Calculated properties

| formula | theory | result |
|---|---|---|
| Li/GaAs(100) metal-semiconductor junction | DFT (r2SCAN) | interface energy -2.30 J/m² |
| I41/amd Sn(100) on P-4m2 AlGaAs2(100) [zincblende (110)] | r2SCAN+rVV10 | shortest distance across the interface 2.75 angstrom; interfacial dipole -0.50 eV |